amorphous In-Ga-Zn-O (In:Ga:Zn = 1:4:1), Ga atom (bonded to 4 O and 1 H; to 4 O without the defect; 2.16 Å from the defect) at interstitial H (charge -1; as H on metal; nearest metals Ga at 1.8 Å, In at 1.9 Å, Ga at 2.2 Å, Ga at 3.2 Å and Ga at 3.3 Å) by HSE06 on r2SCAN geometries (remark: such values missed their lab check; a learned potential made the glass; usually not the lowest form at this charge; includes a lasting rearrangement of the glass) => ⁷¹Ga quadrupole coupling constant (C_Q) -11.4 MHz
Ga2O3 in the amorphous phase, Ga atom (with a share of the trapped electrons; neighbours O at 1.82, 1.90 and 2.01 Å; nearest metal Ga at 2.48 Å; 1.53 Å from the defect) at an O vacancy with one H 2.6 Å away (charge -1; as H on metal; the missing O was bonded to 4 Ga; the metals nearest to the vacant site are Ga at 1.5 Å, Ga at 1.8 Å, Ga at 2.3 Å, Ga at 2.3 Å and Ga at 3.3 Å) by HSE06 on r2SCAN geometries (remark: such values missed their lab check; a learned potential made the glass; metals trap two of the electrons) => ⁷¹Ga quadrupole coupling constant (C_Q) -33.5 MHz, quadrupole asymmetry parameter η 0.37
amorphous ternary oxide containing indium and gallium in a mole ratio of 1 to 5, Ga atom (bonded to 4 O; 2.97 Å from the defect) at interstitial H (charge -1; as H on metal; nearest metals Ga at 1.6 Å, Ga at 2.1 Å, In at 2.9 Å, Ga at 3.0 Å and Ga at 3.0 Å) by r2SCAN (remark: such values missed their lab check; a learned potential made the glass; usually not the lowest form at this charge; the sign means little, as η is near 1) => ⁷¹Ga quadrupole coupling constant (C_Q) -10.7 MHz, quadrupole asymmetry parameter η 0.97
amorphous ternary oxide containing indium and gallium in a mole ratio of 1 to 2, Ga atom (bonded to 5 O; 2.67 Å from the defect) at interstitial H (charge -1; as a hydroxyl; nearest metals Ga at 2.4 Å, In at 2.6 Å, Ga at 2.7 Å, Ga at 2.8 Å and Ga at 3.1 Å) by HSE06 on r2SCAN geometries (remark: such values missed their lab check; a learned potential made the glass; metals trap two of the electrons, and in HSE06 such forms are almost never as stable as charge +1; includes a lasting rearrangement of the glass) => ⁷¹Ga quadrupole coupling constant (C_Q) 20.6 MHz
amorphous ternary oxide containing gallium and zinc in a mole ratio of 5 to 1, Ga atom (bonded to 5 O; 3.00 Å from the defect) at interstitial H (charge -1; as H on metal; nearest metals Ga at 1.7 Å, Zn at 1.7 Å, Ga at 3.0 Å, Ga at 3.1 Å and Ga at 3.2 Å) by r2SCAN (remark: such values missed their lab check; a learned potential made the glass; usually not the lowest form at this charge; includes a lasting rearrangement of the glass) => ⁷¹Ga quadrupole coupling constant (C_Q) -17.7 MHz, quadrupole asymmetry parameter η 0.70
amorphous ternary oxide containing gallium and zinc in a mole ratio of 2 to 1, Ga atom (bonded to 5 O at 1.85 to 2.03 Å), non-defective cell, melt-quench realization 7 by LAK on r2SCAN geometries (remark: such values missed their lab check; a learned potential made the glass) => ⁷¹Ga quadrupole coupling constant (C_Q) 15.7 MHz
amorphous ternary oxide containing gallium and zinc in a mole ratio of 1 to 1, Ga atom (bonded to 4 O; 3.22 Å from the defect) at an O vacancy holding one H (charge +1; as H on metal; the missing O was bonded to 1 Ga and 2 Zn; nearest metals Zn at 1.6 Å, Zn at 1.9 Å, Ga at 2.8 Å, Ga at 3.2 Å and Ga at 3.4 Å) by HSE06 on r2SCAN geometries (remark: such values missed their lab check; a learned potential made the glass; includes a lasting rearrangement of the glass) => ⁷¹Ga quadrupole coupling constant (C_Q) 16.2 MHz
amorphous In-Ga-Zn-O (In:Ga:Zn = 2:1:3), Ga atom (bonded to 4 O; 2.96 Å from the defect) at interstitial H (charge -1; as H on metal; nearest metals Zn at 1.6 Å, Zn at 1.7 Å, Zn at 2.8 Å, Zn at 2.8 Å and Ga at 3.0 Å) by HSE06 on r2SCAN geometries (remark: such values missed their lab check; a learned potential made the glass; usually not the lowest form at this charge) => ⁷¹Ga quadrupole coupling constant (C_Q) 19.3 MHz
amorphous In-Ga-Zn-O (In:Ga:Zn = 1:3:2), Ga atom (bonded to 4 O; 3.39 Å from the defect) at an O vacancy with one H 3.8 Å away (charge -1; as H on metal; the missing O was bonded to 3 Ga; the metals nearest to the vacant site are Ga at 1.4 Å, In at 2.1 Å, Zn at 2.4 Å, Ga at 3.3 Å and Ga at 3.4 Å) by r2SCAN (remark: such values missed their lab check; a learned potential made the glass; metals trap two of the electrons, and in HSE06 such forms are almost never as stable as charge +1) => ⁷¹Ga quadrupole coupling constant (C_Q) 17.6 MHz, quadrupole asymmetry parameter η 0.16
amorphous ternary oxide containing gallium and zinc in a mole ratio of 1 to 2, Ga atom (bonded to 4 O; 3.22 Å from the defect) at interstitial H (charge +1; as a hydroxyl; nearest metals Zn at 2.3 Å, Zn at 2.4 Å, Ga at 2.6 Å, Zn at 2.7 Å and Zn at 3.1 Å) by LAK on r2SCAN geometries (remark: such values missed their lab check; a learned potential made the glass; includes a lasting rearrangement of the glass; the sign means little, as η is near 1) => ⁷¹Ga quadrupole coupling constant (C_Q) -25.4 MHz
amorphous In-Ga-Zn-O (In:Ga:Zn = 3:2:1), Ga atom (neighbours O at 1.83, 1.88 and 1.89 Å; H at 1.58 Å; nearest metal In at 3.07 Å; 1.58 Å from the defect) at an O vacancy holding two H (charge 0; as two H on metals; the missing O was bonded to 2 In and 2 Ga; nearest metals Ga at 1.6 Å, Ga at 1.9 Å, In at 2.9 Å, In at 3.4 Å and In at 3.5 Å) by r2SCAN (remark: such values missed their lab check; a learned potential made the glass; includes a lasting rearrangement of the glass) => ⁷¹Ga quadrupole coupling constant (C_Q) 17.5 MHz, quadrupole asymmetry parameter η 0.66